Mo4InB4 (Immm, orthorhombic) by DFT (r2SCAN) → ΔHf -0.4 eV per atom
Hf12Si13 (Pmmn, orthorhombic) by DFT (r2SCAN) → crystallographic density Dx 9.92 g/cc, formation energy ΔEcp relative to the most competing phases 4 meV/atom, cohesive energy (E_coh) 6.30 eV per atom, N(EF) 0.22 per eV per atom
P15S2 (Pc, monoclinic) by r2SCAN+rVV10 → E_exf per unit area 20.2 meV/Å²
ZnInAsTe (Cc), no spin by r2SCAN+rVV10 → crystallographic density Dx 5.65 g/cc, cohesive energy (E_coh) 2.89 eV per atom
(01-12)-oriented Tl2WO4 surface (P-3m1, trigonal) by r2SCAN+rVV10 → specific surface energy 0.3 J m⁻²
HgW2Se2S2 (R-3m, rhombohedral) by hybrid DFT (HSE06) → computed direct band gap 0.92 eV, computed electronic band gap Eg with SOC included 0.68 eV
K16Mg15AlTe16SCl15 (P1, triclinic) by hybrid DFT (HSE06) → computed band gap Eg 3.6 eV
VNi5 (P2/m, monoclinic) by DFT (r2SCAN) → bulk modulus K 218 GPa
FeSi-type RuSi (P213) by DFT (r2SCAN) → modulus of rigidity (G) 114 GPa, Young modulus 292 GPa
(1 1 1)-oriented pyrochlore Tl2Rh2O7 surface, slab: large by RPBE → adsorption energy of atomic oxygen at the GGA-RPBE level 2.64 eV
Cu3Tl2S2 (I213) by r2SCAN+rVV10 → magnetic moment 0.0 Bohr magnetons per atom
CsTlCaSi4O10 (P-1, triclinic) by hybrid DFT (HSE06) → computed band gap Eg 5.2 eV